Simulation summary

indium gallium zinc oxide (P2/m, monoclinic), V<sub>Ga</sub>-Sn<sub>Ga</sub> pair, with its cations ordered, net spin 1 μB at charge +1 and 2 μB at charge 0, in a metastable form at charge +1; HISS (remark: may be a broken-symmetry spin state; one charge is never the lowest (negative U); the spin is unsure; such barriers missed their lab check, and real ones can be far lower); classical capture barrier from the configuration-coordinate curves (hole capture at charge 0): 0.00 eV; Marcus capture barrier (hole capture at charge 0): 0.00 eV